Calculated properties

With DD-PBE0 on HSE06 geometries, we obtain for the Ta<sub>Al</sub> defect in wurtzite aluminium nitride (net charge +1, electron spin 1/2, roughly Cs local symmetry) a net spin on all the Al atoms of 0.11 electrons, a net spin on all the N atoms of 0.22 electrons and a net spin on all the Ta atoms of 0.67 electrons.
Calculations on Nb on Al's site in alpha-Al2O3 (R-3c) (charge 0, spin 1, about C3 symmetry) with DD-PBE0 on HSE06 geometries yield a net spin on all the Al atoms of 0.05 electrons, a net spin on all the Nb atoms of 1.52 electrons and a net spin on all the O atoms of 0.43 electrons.